When a Zn atom (bonded to 5 O at 1.91 to 2.13 Å) in amorphous-phase InGaZnO$_4$ (quenched, defect-free, sample ID 6) is calculated with r2SCAN meta-GGA (remark: such values missed their lab check; a learned potential made the glass), the quadrupole coupling C_Q of ⁶⁷Zn is 18.7 MHz and the field-gradient asymmetry η is 0.69.